DFT results

- Rb3UNp3S8 in R-3m, rhombohedral: r2SCAN+rVV10 shifted to the HSE06 gap refractive index at 589 nm (across c) 2.56, refractive index at 589 nm (along c) 2.14
- Mn3Pd12Au in P4/mmm, tetragonal: r2SCAN sizes of spin moments (with spin-orbit coupling, Mn) 4.19 μB
- Zr3Ag2In4 in C2/m: r2SCAN plasma frequency 3.01 eV, rms Fermi velocity 4.30 ×10⁵ m/s, resistivity times mean free path 25.0 ×10⁻¹⁶ Ω m², lowest plasma frequency 2.15 eV, highest plasma frequency 4.18 eV, resistivity times mean free path along best axis 14.6 ×10⁻¹⁶ Ω m²
- Tl2HgMnBr6 in P-1: r2SCAN+U+rVV10 nearest neighbours (Hg–Br) 2.60 Å, nearest neighbours (Mn–Br) 2.62 Å, nearest neighbours (Tl–Br) 3.29 Å